Relaxed structures from a DFT study of randomly placed Ga atoms on Cu sites in Cu (Fm-3m); 12.0 per 100 lattice sites

They can include metastable forms, forms that only their symmetry keeps from distorting, and reference structures, such as a clean host or a free molecule. Many lattices were held, and may come from another functional. Learned potentials proposed many of the starting structures, and made any amorphous part.

A periodic cell (183 Cu and 25 Ga atoms), relaxed in PBEsol with the lattice free:
208
Lattice="3.5891 -9.0414 9.0044 3.5681 -7.2457 -10.8095 12.5189 5.4247 0.0168" pbc="T T T"
Cu 3.6 -7.232 -10.793
Cu 5.348 -7.241 -9.035
Ga 7.213 -5.495 -8.991
Cu 10.733 -5.473 -8.989
Cu 8.957 -3.612 -8.99
Cu 12.498 -3.63 -8.974
Cu 16.062 -3.642 -9
Cu 14.291 -1.828 -8.974
Ga 5.36 -9.099 -7.353
Cu 8.949 -9.07 -7.204
Cu 7.171 -7.269 -7.2
Cu 10.729 -7.266 -7.186
Cu 3.551 -7.243 -7.222
Cu 8.947 -5.461 -7.174
Cu 12.529 -5.458 -7.183
Cu 16.073 -5.46 -7.195
Cu 5.359 -5.421 -7.22
Cu 7.147 -3.612 -7.191
Cu 14.296 -3.641 -7.185
Cu 12.521 -1.814 -7.183
Cu 14.299 -0.015 -7.192
Ga 10.73 -3.686 -7.113
Ga 5.37 -10.938 -5.357
Cu 8.963 -10.853 -5.413
Cu 7.165 -9.079 -5.413
Cu 10.73 -9.054 -5.409
Ga 5.358 -7.276 -5.434
Cu 8.95 -7.267 -5.41
Cu 12.513 -7.257 -5.404
Cu 16.077 -7.257 -5.392
Cu 10.737 -5.48 -5.369
Cu 14.293 -5.453 -5.403
Cu 3.563 -5.444 -5.418
Cu 7.161 -5.431 -5.408
Cu 5.356 -3.609 -5.415
Cu 8.921 -3.64 -5.38
Cu 12.542 -3.638 -5.379
Cu 16.072 -3.648 -5.397
Cu 7.134 -1.827 -5.402
Cu 10.742 -1.819 -5.371
Cu 14.293 -1.832 -5.397
Cu 12.521 -0.021 -5.398
Cu 8.96 -12.65 -3.601
Cu 7.184 -10.867 -3.601
Cu 10.73 -10.847 -3.604
Cu 14.285 -10.828 -3.612
Cu 5.343 -9.073 -3.591
Cu 8.964 -9.051 -3.619
Cu 12.508 -9.047 -3.609
Cu 16.085 -9.024 -3.584
Cu 3.547 -7.268 -3.609
Cu 7.169 -7.262 -3.615
Cu 10.737 -7.264 -3.605
Cu 14.294 -7.254 -3.613
Cu 17.892 -7.25 -3.568
Cu 8.954 -5.484 -3.631
Cu 12.513 -5.455 -3.612
Ga 5.354 -5.431 -3.589
Cu 16.077 -5.448 -3.59
Cu 3.552 -3.622 -3.604
Cu 7.14 -3.622 -3.6
Cu 10.764 -3.638 -3.611
Cu 14.297 -3.633 -3.605
Cu 5.31 -1.807 -3.626
Cu 8.953 -1.831 -3.593
Cu 12.525 -1.827 -3.596
Cu 7.131 -0.004 -3.629
Cu 10.78 -0.01 -3.604
Cu 14.286 -0.027 -3.585
Cu 12.518 1.798 -3.587
Ga 14.283 -12.721 -1.854
Cu 8.957 -14.462 -1.793
Cu 7.166 -12.642 -1.81
Cu 10.739 -12.649 -1.795
Cu 5.358 -10.86 -1.792
Cu 8.97 -10.83 -1.81
Cu 12.498 -10.839 -1.805
Cu 16.068 -10.848 -1.794
Ga 7.157 -9.042 -1.802
Cu 10.741 -9.037 -1.796
Cu 14.285 -9.011 -1.819
Ga 17.895 -9.033 -1.782
Cu 5.36 -7.252 -1.789
Cu 12.506 -7.257 -1.795
Cu 8.966 -7.244 -1.798
Cu 16.085 -7.229 -1.787
Cu 3.52 -5.455 -1.802
Cu 7.159 -5.464 -1.787
Cu 10.769 -5.482 -1.796
Ga 14.289 -5.44 -1.783
Ga 9.018 -3.744 -1.847
Cu 1.767 -3.631 -1.789
Cu 12.511 -3.626 -1.787
Cu 16.084 -3.632 -1.796
Cu 3.521 -1.805 -1.792
Cu 10.751 -1.818 -1.792
Cu 14.27 -1.831 -1.798
Ga 7.082 -1.743 -1.85
Cu 5.303 0.014 -1.777
Cu 12.529 -0.012 -1.786
Ga 9.028 0.117 -1.829
Cu 10.784 1.84 -1.806
Cu 12.556 3.62 -1.779
Ga 5.26 -3.625 -1.696
Cu 7.142 -14.481 0.015
Ga 8.895 -12.591 -0.001
Cu 7.137 -10.826 0.02
Cu 10.742 -10.828 0.014
Ga 14.307 -10.721 0.013
Cu 5.36 -9.051 0.015
Cu 8.961 -9.028 0.016
Cu 12.493 -9.01 0.012
Cu 16.116 -9.013 0.021
Ga 3.564 -7.241 0.003
Cu 7.168 -7.234 0.021
Cu 10.728 -7.235 0.021
Cu 14.307 -7.237 0.026
Cu 17.886 -7.214 0.024
Cu 8.952 -5.455 0.025
Cu 5.382 -5.439 0.032
Cu 12.508 -5.441 0.035
Cu 16.101 -5.43 0.028
Cu 3.536 -3.633 0.037
Cu 7.184 -3.616 0.003
Cu 10.758 -3.643 0.027
Cu 14.283 -3.629 0.036
Cu 1.789 -1.821 0.013
Cu 5.353 -1.797 0.031
Cu 12.514 -1.818 0.022
Cu 3.569 -0.023 0.005
Cu 7.165 -0.014 0.011
Cu 10.763 0 0.028
Cu 14.28 -0.016 0.018
Cu 5.363 1.789 -0.002
Cu 8.949 1.809 0.033
Cu 12.531 1.787 0.022
Ga 10.748 3.608 0.015
Ga 9.012 -1.82 0.168
Cu 7.152 -12.66 1.805
Cu 12.516 -10.862 1.806
Cu 5.367 -10.837 1.787
Cu 8.947 -10.832 1.817
Cu 7.155 -9.041 1.801
Cu 10.72 -9.041 1.805
Cu 14.328 -9.007 1.835
Cu 5.379 -7.235 1.803
Cu 8.945 -7.234 1.804
Cu 12.522 -7.219 1.806
Cu 16.094 -7.23 1.803
Cu 3.582 -5.421 1.811
Cu 7.162 -5.424 1.8
Cu 10.735 -5.428 1.818
Cu 14.315 -5.428 1.82
Cu 1.776 -3.666 1.77
Cu 5.383 -3.625 1.802
Cu 12.525 -3.619 1.812
Cu 16.097 -3.623 1.81
Cu 3.611 -1.83 1.785
Cu 7.15 -1.824 1.841
Cu 14.297 -1.805 1.823
Cu 5.406 -0.032 1.814
Cu 12.519 -0.003 1.827
Cu 10.727 1.788 1.831
Cu 8.952 -3.655 1.853
Cu 10.78 -1.808 1.863
Cu 8.95 0.018 1.857
Cu 7.155 -10.844 3.586
Cu 8.923 -9.054 3.58
Cu 5.382 -9.031 3.573
Ga 12.529 -9.046 3.592
Cu 3.598 -7.215 3.584
Cu 7.138 -7.231 3.574
Cu 10.728 -7.228 3.586
Cu 14.333 -7.214 3.612
Ga 17.881 -7.233 3.607
Cu 5.379 -5.423 3.583
Cu 8.924 -5.431 3.602
Cu 12.548 -5.405 3.589
Cu 16.102 -5.414 3.589
Cu 3.605 -3.639 3.588
Cu 7.154 -3.622 3.604
Cu 10.735 -3.604 3.604
Cu 14.332 -3.6 3.581
Cu 8.944 -1.812 3.618
Cu 12.54 -1.788 3.609
Cu 10.736 -0.006 3.622
Cu 14.321 -0.018 3.605
Cu 5.375 -10.862 5.406
Cu 7.111 -9.077 5.398
Ga 8.851 -7.312 5.398
Cu 5.39 -7.213 5.395
Cu 12.559 -7.201 5.378
Cu 3.638 -5.421 5.399
Cu 7.129 -5.407 5.395
Ga 10.728 -5.412 5.376
Cu 14.353 -5.426 5.394
Cu 8.922 -3.596 5.399
Ga 16.14 -3.603 5.413
Ga 12.598 -3.516 5.411
Cu 10.717 -1.784 5.404
Cu 14.361 -1.754 5.414
Cu 5.388 -9.03 7.234
Cu 3.623 -7.205 7.213
Cu 7.125 -7.221 7.224
Cu 10.734 -7.243 7.179
Cu 8.904 -5.41 7.19
Cu 12.549 -5.401 7.188
Cu 14.341 -3.598 7.229

A periodic cell (183 Cu and 25 Ga atoms), relaxed in PBEsol with the lattice free:
208
Lattice="3.6111 -7.1924 -10.8134 -10.7967 3.6097 -7.2057 7.1936 10.791 -3.6156" pbc="T T T"
Cu -1.804 3.611 -19.821
Cu 0.01 5.412 -19.824
Cu -1.84 1.81 -18.063
Cu -0.007 3.625 -18.056
Cu -5.368 -1.772 -18.013
Cu -3.58 0.009 -18.024
Cu -3.592 3.614 -18.023
Cu -1.804 5.397 -18.021
Cu 1.785 5.399 -18.031
Cu 5.377 5.407 -18.014
Cu 0.014 7.208 -18.017
Ga -0.106 1.806 -16.321
Cu -5.379 -3.592 -16.196
Cu -7.168 -1.784 -16.218
Cu -3.598 -1.785 -16.207
Cu -5.369 0.007 -16.225
Cu -1.83 -0.011 -16.217
Cu -3.597 1.81 -16.223
Cu 3.624 1.796 -16.231
Cu -1.838 3.639 -16.23
Cu 1.766 3.587 -16.218
Cu 5.409 3.602 -16.216
Cu -3.592 5.424 -16.217
Cu -0.021 5.433 -16.243
Ga 3.584 5.399 -16.22
Cu -1.803 7.213 -16.234
Cu 1.785 7.226 -16.244
Cu 0.009 9.001 -16.242
Cu 0.017 0.022 -14.451
Cu 1.789 9.01 -14.451
Cu -3.6 -3.579 -14.415
Cu -0.006 -3.596 -14.403
Cu -5.393 -1.788 -14.425
Cu -1.813 -1.788 -14.43
Cu 1.81 -1.832 -14.426
Cu -7.154 0.007 -14.435
Cu -3.603 0.003 -14.42
Cu 3.658 -0.015 -14.41
Cu -5.364 1.797 -14.425
Cu -1.827 1.807 -14.42
Ga 1.906 1.809 -14.354
Cu 5.425 1.799 -14.429
Cu -3.596 3.618 -14.416
Cu 3.637 3.615 -14.414
Cu 7.179 3.614 -14.43
Ga -0.072 3.732 -14.361
Cu -5.359 5.434 -14.415
Cu 1.795 5.428 -14.435
Cu 5.412 5.423 -14.423
Cu -1.847 5.46 -14.411
Cu -3.598 7.228 -14.417
Cu -0.014 7.211 -14.442
Cu 3.608 7.23 -14.441
Cu -1.761 8.974 -14.433
Cu 0.004 -5.389 -12.596
Cu -1.804 -3.579 -12.618
Cu 1.815 -3.624 -12.604
Cu -3.612 -1.779 -12.628
Ga -0.007 -1.792 -12.626
Ga 3.641 -1.814 -12.614
Cu -8.924 0.018 -12.637
Cu -5.397 0 -12.629
Cu -1.815 0.021 -12.641
Cu 1.822 -0.011 -12.615
Cu 5.434 0 -12.603
Cu -7.166 1.8 -12.622
Cu -3.614 1.796 -12.633
Cu -0.013 1.813 -12.649
Cu 3.695 1.812 -12.608
Cu 7.183 1.792 -12.618
Cu -5.368 3.613 -12.615
Cu -1.844 3.611 -12.602
Cu 1.818 3.648 -12.611
Cu 5.41 3.607 -12.634
Ga 8.941 3.612 -12.561
Cu -3.608 5.428 -12.614
Cu -0.031 5.448 -12.576
Cu 3.6 5.411 -12.634
Cu 7.189 5.427 -12.631
Cu -5.386 7.212 -12.613
Cu -1.822 7.22 -12.606
Ga 1.791 7.211 -12.636
Cu 5.401 7.229 -12.649
Cu -3.585 8.998 -12.594
Cu -0.022 9.01 -12.625
Cu -1.773 10.792 -12.609
Cu -1.825 1.79 -10.86
Ga 1.876 1.796 -10.869
Cu 1.804 -5.377 -10.806
Cu 0.007 -3.591 -10.814
Cu 3.63 -3.6 -10.806
Cu -1.814 -1.781 -10.821
Cu 1.823 -1.807 -10.796
Cu 5.445 -1.807 -10.799
Cu -7.177 -0.006 -10.825
Cu -3.611 -0.015 -10.841
Cu -0.005 -0.005 -10.845
Cu 3.649 -0.011 -10.808
Cu -8.95 1.808 -10.819
Cu -5.41 1.79 -10.845
Cu 5.431 1.793 -10.804
Cu -7.153 3.595 -10.83
Cu -3.614 3.61 -10.837
Cu -0.014 3.582 -10.846
Cu 3.603 3.601 -10.811
Cu 7.182 3.587 -10.795
Cu -5.378 5.412 -10.817
Cu -1.847 5.41 -10.833
Cu 1.799 5.406 -10.794
Ga 5.349 5.369 -10.822
Cu 9.033 5.411 -10.816
Cu -3.608 7.215 -10.809
Cu 3.606 7.225 -10.828
Cu -0.032 7.252 -10.813
Ga 7.264 7.275 -10.848
Cu -5.4 8.972 -10.772
Cu -1.813 9.012 -10.802
Cu 1.785 9.037 -10.827
Cu -3.593 10.797 -10.778
Cu -0.013 10.782 -10.814
Cu -1.798 12.562 -10.82
Ga -0.064 5.407 -9.09
Cu 1.844 -3.585 -9.034
Cu -3.6 -1.787 -9.021
Cu 0.014 -1.776 -9.037
Cu 3.642 -1.81 -9.019
Cu -5.421 -0.007 -9.022
Cu -1.818 -0.028 -9.03
Cu 1.827 -0.015 -9.027
Cu 5.439 0.003 -9.02
Ga -0.043 1.723 -9.022
Cu -7.193 1.779 -9.027
Ga -3.637 1.787 -9.038
Cu 3.645 1.814 -9.011
Cu -8.96 3.58 -9.039
Cu -5.402 3.608 -9.035
Cu -1.826 3.58 -9.039
Cu 1.806 3.584 -9.004
Cu 5.41 3.593 -8.994
Cu -7.171 5.413 -9.014
Cu -3.623 5.402 -9.025
Cu 3.614 5.4 -8.99
Cu 7.216 5.385 -9.041
Cu -5.402 7.192 -9.007
Cu -1.841 7.221 -9.022
Cu 5.414 7.215 -9.021
Ga 1.863 7.278 -8.996
Cu -7.196 8.998 -9.012
Cu -3.614 9.001 -9.011
Cu -0.023 9.026 -9.007
Cu 3.607 9.031 -9.038
Cu -1.813 10.797 -9.002
Cu 1.773 10.798 -9.01
Cu -0.028 12.572 -9.004
Ga -10.749 3.601 -7.264
Cu -1.817 5.358 -7.251
Ga 7.308 7.138 -7.255
Ga 5.346 9.098 -7.262
Cu -1.802 -1.769 -7.22
Cu 1.848 -1.779 -7.223
Cu -3.607 -0.014 -7.218
Cu 0.008 -0.018 -7.202
Ga 3.637 0.015 -7.214
Cu -5.424 1.779 -7.206
Cu -1.811 1.794 -7.21
Cu 1.819 1.795 -7.206
Ga -7.178 3.595 -7.207
Cu -3.621 3.613 -7.216
Cu 3.619 3.606 -7.213
Cu -5.397 5.406 -7.205
Cu 1.813 5.395 -7.216
Cu 5.412 5.397 -7.207
Cu -3.623 7.174 -7.241
Cu 0.014 7.21 -7.235
Cu 3.614 7.202 -7.184
Cu -1.807 8.999 -7.226
Cu 1.791 9.025 -7.189
Cu -0.019 10.782 -7.206
Cu 3.55 10.824 -7.195
Ga 0.006 3.586 -7.086
Ga -1.749 7.075 -5.474
Cu 0.032 -1.768 -5.404
Cu -1.787 0.038 -5.435
Cu 1.818 -0.013 -5.409
Ga -3.618 1.801 -5.389
Cu 0.014 1.762 -5.375
Cu 3.643 1.813 -5.412
Cu -5.416 3.605 -5.385
Cu -1.817 3.591 -5.384
Cu 1.849 3.589 -5.396
Cu -3.629 5.382 -5.414
Cu 0.058 5.386 -5.382
Cu 3.594 5.373 -5.411
Cu 1.81 7.194 -5.408
Cu 3.584 9.012 -5.392
Cu 7.194 8.958 -5.433
Cu 5.376 10.823 -5.412
Ga 5.352 7.144 -5.294
Cu 0.011 0.004 -3.595
Cu -1.8 1.811 -3.581
Ga 1.831 1.795 -3.601
Cu 0 3.589 -3.602
Cu 3.633 3.602 -3.603
Cu 1.836 5.382 -3.611
Cu 3.565 7.191 -3.573
Cu 5.38 9.008 -3.583
Cu 0.007 1.807 -1.797
Cu 1.831 3.588 -1.788

A periodic cell (183 Cu and 25 Ga atoms), relaxed in PBEsol with the lattice free:
208
Lattice="0.009 7.2186 10.8131 -0.007 -10.8412 7.2175 14.3243 0.0121 0.0041" pbc="T T T"
Cu 0.01 -1.749 1.747
Cu 3.593 -1.787 1.79
Ga 7.097 -1.735 1.811
Ga 10.798 -1.727 1.813
Cu 1.801 -0.01 1.803
Cu 5.353 0.025 1.81
Cu 8.957 0.045 1.815
Cu 12.554 0.045 1.815
Ga 0.07 -3.537 3.443
Cu 5.38 -5.398 3.616
Cu 8.919 -5.444 3.638
Cu 3.592 -3.596 3.6
Cu 7.143 -3.607 3.613
Cu 10.72 -3.596 3.612
Cu 1.835 -1.77 3.587
Cu 5.354 -1.792 3.621
Cu 8.947 -1.784 3.61
Cu 12.547 -1.768 3.623
Cu 0.005 0.021 3.604
Cu 3.6 0.004 3.617
Cu 7.167 0.033 3.623
Cu 10.742 0.04 3.626
Cu 1.807 1.777 3.627
Cu 5.385 1.791 3.627
Cu 8.955 1.817 3.617
Cu 12.527 1.822 3.617
Cu 1.786 -7.239 5.415
Cu 5.415 -7.223 5.444
Cu 8.933 -7.234 5.423
Cu 12.483 -7.239 5.397
Ga 0.06 -5.405 5.423
Cu 3.596 -5.403 5.429
Cu 7.153 -5.426 5.4
Cu 10.704 -5.423 5.414
Cu 1.819 -3.593 5.409
Cu 5.358 -3.607 5.393
Cu 8.956 -3.6 5.391
Cu 12.538 -3.622 5.388
Cu 3.599 -1.803 5.402
Cu 7.159 -1.764 5.375
Cu 10.74 -1.809 5.389
Cu 1.82 -0.009 5.395
Cu 5.379 0.011 5.412
Cu 8.949 0.017 5.396
Cu 12.525 0.044 5.406
Cu 3.616 1.806 5.395
Cu 7.172 1.808 5.412
Cu 10.735 1.838 5.411
Cu 14.314 1.824 5.401
Cu 1.792 3.612 5.432
Cu 8.951 3.614 5.419
Cu 12.53 3.616 5.419
Ga 0.003 -1.738 5.468
Ga 7.158 -3.547 7.139
Cu 3.599 -10.836 7.218
Cu 7.164 -10.818 7.211
Cu 14.307 -10.82 7.216
Cu 1.8 -9.053 7.207
Cu 5.376 -9.052 7.204
Cu 12.487 -9.065 7.211
Cu 8.944 -9.028 7.215
Ga 14.231 -7.325 7.23
Cu 3.597 -7.232 7.192
Cu 7.174 -7.242 7.227
Cu 10.725 -7.233 7.201
Cu 1.818 -5.422 7.225
Cu 5.376 -5.417 7.218
Cu 8.938 -5.43 7.187
Cu 12.536 -5.412 7.206
Cu 0.008 -3.619 7.245
Cu 3.585 -3.625 7.209
Cu 10.746 -3.616 7.184
Cu 1.807 -1.814 7.218
Cu 5.371 -1.786 7.189
Cu 8.955 -1.789 7.183
Cu 12.523 -1.825 7.211
Cu 3.611 -0.005 7.201
Cu 7.163 0.016 7.198
Ga 10.735 0.016 7.207
Ga 1.803 1.742 7.161
Cu 5.404 1.8 7.206
Cu 8.936 1.829 7.212
Cu 12.517 1.843 7.211
Cu 7.178 3.612 7.218
Cu 10.732 3.621 7.222
Cu 14.312 3.629 7.221
Ga 3.668 3.684 7.215
Cu 14.302 0.023 7.251
Cu 3.57 -9.086 9.023
Cu 7.172 -9.044 9.023
Cu 10.735 -9.03 9.022
Ga 1.847 -7.291 9.037
Ga 5.325 -7.299 9.03
Cu 8.971 -7.262 9.024
Cu 12.51 -7.244 9.047
Cu 0.003 -5.442 9.037
Cu 3.585 -5.407 9.025
Ga 10.746 -5.418 9.017
Cu 1.782 -3.618 9.012
Cu 5.385 -3.61 9.023
Cu 8.962 -3.594 8.998
Cu 12.544 -3.624 9.006
Cu 0.007 -1.821 9.011
Ga 3.599 -1.81 9.022
Cu 7.152 -1.777 9.003
Cu 10.733 -1.817 8.997
Cu 1.797 0.001 9.022
Cu 5.393 0.018 9.009
Cu 8.935 0.017 9.004
Cu 12.505 0 9.017
Cu 3.618 1.815 9.016
Cu 7.161 1.807 9.01
Cu 10.718 1.83 9.028
Cu 1.803 3.612 9.013
Cu 5.415 3.615 9.028
Cu 8.942 3.616 9.016
Cu 12.504 3.644 9.026
Cu 3.618 5.426 9.026
Cu 7.179 5.42 9.017
Cu 10.726 5.411 9.019
Cu 14.321 5.425 9.015
Cu 14.317 -9.056 9.055
Ga 7.219 -5.42 9.083
Ga 14.25 1.836 9.102
Cu 7.177 -7.252 10.847
Cu 10.733 -7.24 10.844
Cu 5.377 -5.42 10.839
Cu 12.536 -5.441 10.847
Cu 3.619 -3.606 10.843
Cu 7.152 -3.615 10.843
Cu 10.735 -3.637 10.834
Cu 14.316 -3.617 10.83
Cu 1.796 -1.827 10.821
Cu 5.39 -1.803 10.835
Ga 8.923 -1.814 10.813
Ga 12.525 -1.825 10.815
Cu 3.611 0.012 10.811
Cu 7.146 0.016 10.815
Cu 10.719 0.014 10.811
Cu 14.307 -0.007 10.802
Cu 1.827 1.83 10.809
Cu 5.384 1.809 10.815
Cu 8.925 1.796 10.786
Cu 12.485 1.829 10.837
Cu 0.009 3.645 10.822
Cu 3.613 3.615 10.803
Cu 7.153 3.608 10.817
Cu 10.731 3.623 10.809
Cu 1.818 5.414 10.808
Cu 5.378 5.426 10.798
Cu 8.948 5.419 10.822
Cu 12.541 5.44 10.794
Cu 3.595 -7.239 10.871
Cu 14.315 -7.235 10.854
Ga 1.804 -5.359 10.91
Cu 8.957 -5.438 10.867
Cu 5.41 -7.225 12.625
Cu 3.62 -5.395 12.641
Cu 7.164 -5.422 12.638
Cu 10.737 -5.442 12.636
Cu 5.393 -3.606 12.631
Cu 8.936 -3.627 12.632
Cu 12.528 -3.635 12.629
Cu 3.602 -1.813 12.633
Cu 7.151 -1.809 12.643
Cu 10.723 -1.801 12.637
Cu 14.315 -1.831 12.642
Ga 1.742 -0.002 12.558
Cu 5.394 -0.012 12.615
Cu 8.927 -0.011 12.627
Cu 12.514 -0.027 12.601
Cu 3.612 1.806 12.608
Cu 7.129 1.768 12.627
Cu 10.704 1.757 12.588
Cu 14.315 1.812 12.578
Ga 8.943 3.494 12.624
Cu 1.859 3.625 12.57
Cu 5.358 3.604 12.615
Cu 12.53 3.63 12.59
Cu 14.303 -5.422 12.653
Cu 1.797 -3.594 12.658
Cu 1.785 -5.412 14.428
Cu 5.421 -5.388 14.437
Cu 8.93 -5.435 14.433
Cu 12.531 -5.434 14.436
Cu 3.615 -3.611 14.419
Cu 7.17 -3.615 14.432
Ga 10.725 -3.621 14.428
Cu 14.306 -3.617 14.416
Cu 1.793 -1.805 14.421
Cu 5.405 -1.827 14.441
Cu 8.919 -1.807 14.445
Cu 12.528 -1.809 14.436
Cu 7.165 -0.01 14.433
Cu 10.685 -0.041 14.422
Cu 14.304 -0.01 14.412
Cu 1.83 1.807 14.403
Ga 12.414 1.751 14.354
Ga 3.664 -0.006 14.487
Ga 1.801 -3.622 16.213
Cu 5.399 -3.616 16.23
Cu 8.936 -3.62 16.243
Cu 12.521 -3.62 16.232
Cu 3.61 -1.821 16.239
Cu 7.167 -1.816 16.239
Cu 10.726 -1.808 16.236
Cu 14.309 -1.822 16.198
Cu 10.724 -3.604 18.024
